Calculated properties

| formula | space group | case | expt. | functional | remark | ΔEf [eV/atom] |
|---|---|---|---|---|---|---|
| CsNaLaRuO₆ | F4̄3m, no. 216 | - | - | DFT-r2SCAN | - | -1.82 |
| ZnAs2 | P-3m1 | - | ZnAs2 (P21/c): formation enthalpy -41.8 kJ/mol (single crystal, 298.15 K) | DFT (LDA) | - | 0.09 |
| Sc₂FeZn₄Ge₂ | I4/mmm, no. 139 | spins ferromagnetic | - | DFT (LDA) | doubtful: it includes the strain energy of another functional's geometry | -0.31 |
| MoPt₇ | P6̄m2, no. 187 | - | - | MS-B86bl | - | -0.10 |
| ordered CuSn₀.₅Si₀.₅P₂ | Ama2, no. 40 | - | - | DFT (LDA) | doubtful: it includes the strain energy of another functional's geometry | 0.00 |
| NaAlTe2 | P-3m1 | - | - | DFT-PBEsol | - | -0.62 |
| NaAuSe | Cmme, no. 67 | - | - | DFT-r2SCAN | - | -0.72 |
| Cu2GeSn3O6 | Cm | - | - | DFT-HSE06 | - | -1.08 |
| NaAg₃HfTe₄ | P4̄3m, no. 215 | - | - | PET-MAD-S 1.6 (machine-learned potential) | - | -0.57 |
| In2Al5As6Sb | R3m | - | - | vdW-DF3-opt1 | - | -0.34 |
| Rh₂Pd₇ | Fmmm, no. 69 | - | - | SevenNet-l3i5 (machine-learned potential) | - | 0.04 |
| BiTlF6 | R-3 | - | - | RPA@r2SCAN | - | -2.10 |
| Ag2ZnSiTe4 | I-4 | - | - | DFT-r2SCAN | - | -0.24 |
| AuSbAs | P213 | - | - | PET-OMAD-S (machine-learned potential) | - | -0.05 |
| MgSn₂Se₃ | C2/c, no. 15 | - | - | vdW-DF-cx | doubtful: it includes the strain energy of another functional's geometry | -0.77 |
| LaCoGa2 | Cmcm | - | - | MS-PBEl | doubtful: it includes the strain energy of another functional's geometry | -0.50 |
| Ta₃NiO₈ | Cm, no. 8 | - | - | DFT-HSE06 | - | -2.60 |
| In5AlN4Sb2 | P3m1 | - | - | DFT-r2SCAN | - | -0.16 |
| Hf₆VSb₂ | P6̄2m, no. 189 | - | - | DFT-r2SCAN | - | -0.37 |
| ordered Ga₀.₇₅Al₀.₂₅Se₀.₆₂₅S₀.₃₇₅ | P3m1, no. 156 | - | - | PET-MAD-S 1.6+D3(BJ) (machine-learned potential) | - | -0.78 |
| Rb₃SiTe₃ | C2/m, no. 12 | - | - | SevenNet-0 (machine-learned potential) | - | -0.85 |
| ZrIrAs | P4/nmm, no. 129 | - | - | OFR2 | - | -0.57 |
| InGeP | R3m | - | - | DFT-PBEsol | - | 0.04 |
| Ta₄Al₂₃ | P6₃/mmc, no. 194 | - | - | DFT-HSE06 | doubtful: it includes the strain energy of another functional's geometry | -0.18 |
| Hf₃Zr₂VN₆ | P3m1, no. 156 | - | - | SOGGA11 | - | -1.61 |
| ordered Mg₀.₄Cd₀.₂Zn₀.₄S | I4̄m2, no. 119 | - | - | DFT-r2SCAN | - | -1.20 |
| Zn₂Hf₂GeO₈ | C2/m, no. 12 | - | - | DFT-r2SCAN | - | -2.58 |
| NbW2B6 | R-3m | - | - | RPA@r2SCAN | - | -0.30 |
| Mn₃Fe₂Pt | P3m1, no. 156 | - | - | DFT-r2SCAN | not the ground state | 0.03 |
| CrCu₂ | I4/mmm, no. 139 | - | - | DFT-PBEsol | - | 0.36 |
| Sn₂HfF₈ | C2/m, no. 12 | - | - | vdW-DF2 | doubtful: it includes the strain energy of another functional's geometry | -3.32 |
| Ca₃SnNb₂O₉ | P3̄m1, no. 164 | - | - | optB86b-vdW | doubtful: it includes the strain energy of another functional's geometry | -2.73 |